hybrid DFT (HSE06) run on MnAg5 (#38) (remark: not the ground state) finished: net moment = 0.76 μB/atom
hybrid DFT (HSE06) run on Mn2FeCoC4 (#82), -2.4% [001] uniaxial strain finished: net moment = 0.67 μB/atom
DFT (PBEsol) run on Cu3As2O8 (P-1), -2.25% uniaxial strain along [100] (remark: not the ground state) finished: net moment = 0.18 μB/atom
DFT (r2SCAN) run on Ni3Pt2Ag (#8), with the lattice vectors of Ru3Pt2Ag finished: net moment = 0.54 μB/atom
DFT (PBEsol) run on Eu2O2Se (#164), +1.5% [11-20] uniaxial strain finished: net moment = 2.40 μB/atom
mBEEF run on FeAu3C6N6 (#162) finished: net moment = 0.00 μB/atom
r²SCAN+rVV10 run on Fe2Ni9Si (P4/mmm) finished: net moment = 0.95 μB/atom
mBEEF run on K2MnGeF6 (#148), up-up-down spin configuration finished: net moment = 0.17 μB/atom
DFT (r2SCAN) run on V2Al5Fe (#65), under 10 GPa finished: net moment = 0.63 μB/atom
MVS run on NpSbTe (#129) finished: net moment = 1.31 μB/atom
hybrid DFT (HSE06) run on PuB12 (#225), +1% [001] uniaxial strain finished: net moment = 0.36 μB/atom
hybrid DFT (HSE06) run on rutile VO2, uniaxial [110] strain of +2.4%, laterally clamped finished: net moment = 0.33 μB/atom
DFT (LDA) run on MnAu6Ag2 (C2/m), -1.2% biaxial strain in the (100) plane finished: net moment = 0.47 μB/atom
DFT (PBEsol) run on MnAu2Al (#47) finished: net moment = 0.00 μB/atom; vs observed: MnAu2Al (Fm-3m): saturation moment per atom 0.775 μB
DFT (r2SCAN) run on Co3NiCu2 (#99), biaxial ε∥ = -0.5%, (001) plane finished: net moment = 1.03 μB/atom
DFT (PBEsol) run on HfMn2Cu (#123) finished: net moment = 1.16 μB/atom
vdW-DF-C09 run on TaCrIrNi (Pmmm) finished: net moment = 0.03 μB/atom
DFT (r2SCAN) run on Cs3FeO4 (I4/mmm) finished: net moment = 0.62 μB/atom
LDA (VWN) run on Co2AuSn (#123) finished: net moment = 0.29 μB/atom
DFT (PBEsol) run on Ba2FeTaO6 (P4/mmm), -1.6% biaxial strain in the (001) plane (remark: not the ground state) finished: net moment = 0.38 μB/atom
LAK run on HfMnCoRh (#216) finished: net moment = 1.25 μB/atom
DFT (PBEsol) run on PtNi6Au (#123), biaxial ε∥ = -2.25%, (001) plane finished: net moment = 0.47 μB/atom
MS-B86bl run on MnIrO4 (#10) (remark: doubtful) finished: net moment = 0.35 μB/atom
hybrid DFT (HSE06) run on Lu2VNiO6 (#148) finished: net moment = 0.30 μB/atom
DFT (r2SCAN) run on Co4Cu5Ni (#10) finished: net moment = 0.79 μB/atom
PBEsol+SOC run on HfFePd6 (P4/mmm), -1.6% biaxial strain in the (001) plane finished: net moment = 0.54 μB/atom
optB86b-vdW+U run on C4H12CuN2O4 (#14), under 1 GPa finished: net moment = 0.04 μB/atom
DFT (LDA) run on Ag2InNiF8 (#10) finished: net moment = 0.11 μB/atom
DFT (r2SCAN) run on LiLa2RuO6 (P21/c), -1.2% biaxial strain in the (001) plane finished: net moment = 0.30 μB/atom
hybrid DFT (HSE06) run on Sc2CoVO6 (#146) (remark: doubtful) finished: net moment = 0.20 μB/atom
DFT (PBEsol) run on TaFeNi2 (#139) finished: net moment = 0.43 μB/atom
HISS run on CuV2O6 (#2), +1% [001] uniaxial strain finished: net moment = 0.11 μB/atom